First-principles data

Calculations on the (101) triclinic CsAlAs2Se5 surface in P1, #1 with r²SCAN (remark: perhaps lowered by a distortion) yield a surface energy σ of 0.22 J m⁻².

Calculations on the (111) monoclinic InTeI surface in P2_1/c, #14 with r²SCAN+rVV10 yield a surface energy σ of 0.23 J m⁻².

With r²SCAN, we obtain for a (0001)-oriented surface of trigonal Ni26Rh2Pt49Cd intermetallic in P3, #143 a surface energy σ of 1.09 J m⁻².

With r²SCAN+rVV10, we obtain for the (201) surface of Pb3Hf5Si8O32 in P-4m2 a surface energy σ of 1.50 J m⁻².

With r²SCAN, we obtain for the (010) surface of Zr3Ti2Si3 in Pnma a surface energy σ of 1.91 J m⁻².

Calculations on a (11-20)-oriented surface of rhombohedral ScNi3Cu2 intermetallic in R3m, #160 (spin-paired calculation) with r²SCAN yield a surface energy σ of 2.06 J m⁻².

With r²SCAN, we obtain for the (113) surface of Ta3WNi2 in Fmm2 (no spin) a surface energy σ of 2.88 J m⁻².

With r²SCAN+rVV10, we obtain for the (11-1) surface of Si2O3Te in P21 (remark: may be polar) a surface energy σ of 1.17 J m⁻².

Calculations on the (01-1) triclinic Bi8In3IrTa3SbO28 surface in P1, #1 with r²SCAN (remark: may be polar) yield a surface energy σ of 0.94 J m⁻².

With r²SCAN+rVV10, we obtain for the (10-12) surface of W18CS35 in P3m1 a surface energy σ of 1.08 J m⁻².

With r²SCAN+rVV10, we obtain for a (10-10)-oriented surface of hexagonal PdBi intermetallic in P6_3/mmc, #194 a surface energy σ of 0.94 J m⁻².

Calculations on a (100)-oriented surface of orthorhombic BaNi2P4 (barium nickel phosphide) in Cccm, #66 (spin-paired calculation) with GGA-PBEsol yield a surface energy σ of 0.81 J m⁻².

With GGA-PBEsol, we obtain for a (110)-oriented surface of tetragonal ZrTiSi (zirconium titanium silicide) in I4/mmm, #139 a surface energy σ of 2.21 J m⁻².

Calculations on a (010)-oriented surface of orthorhombic CdBeS2 (cadmium beryllium sulfide) in Pna2_1, #33 with r²SCAN yield a surface energy σ of 0.47 J m⁻².

Calculations on the (100) tetragonal SnGe2Si surface in I-42d, #122 with r²SCAN yield a surface energy σ of 1.00 J m⁻².

Calculations on the (102) tetragonal TlPO3 surface in P-42_1c, #114 with r²SCAN (remark: perhaps lowered by a distortion) yield a surface energy σ of 0.25 J m⁻².

With r²SCAN, we obtain for a (121)-oriented surface of triclinic LiZn3InS5 (lithium zinc indium sulfide) in P1, #1 a surface energy σ of 0.65 J m⁻².

Calculations on a (10-10)-oriented surface of hexagonal Ru2Si (ruthenium silicide) in P-62m, #189 with r²SCAN yield a surface energy σ of 2.52 J m⁻².

Calculations on the (0001) trigonal GeSi4H2 surface in P3m1, #156 with r²SCAN+D4 yield a surface energy σ of 0.07 J m⁻².

Calculations on the (131) monoclinic NaSr3SbO6 surface in C2, #5 with r²SCAN yield a surface energy σ of 0.44 J m⁻².

Calculations on a (512)-oriented surface of orthorhombic Ho3Er3Ta4B20 (holmium erbium tantalum boride) in Cmmm, #65 with r²SCAN+rVV10 yield a surface energy σ of 2.74 J m⁻².

With r²SCAN, we obtain for a (0001)-oriented surface of hexagonal Ni2Rh2As5 (nickel rhodium arsenide) in P-6m2, #187 (spin-paired calculation) a surface energy σ of 0.78 J m⁻².

Calculations on the (0001) surface of NaZnP in P63/mmc with r²SCAN (remark: may be polar) yield a surface energy σ of 0.92 J m⁻².

With r²SCAN, we obtain for a (110)-oriented surface of cubic In2V2O7 (indium vanadium oxide) in Fd-3m, #227 a surface energy σ of 1.00 J m⁻².